Simulation summary

| formula | case | functional | Wiberg bond index between Co and the ring N of the ligand | Wiberg index W_Co–OH | Co–O_w Wiberg bond index (min) | largest Co–O(water) Wiberg bond index |
|---|---|---|---|---|---|---|
| aqueous [Co(C3H4N2)(OH)(H2O)4]²⁺ ion | octahedral, singlet, ligand bound by 1 ring N, protonated at ring N; ligand, in any protonation state: imidazole | ωB97M-V/SMD//B3LYP-D4 with no outer waters | 0.48 | 0.61 | 0.24 | 0.33 |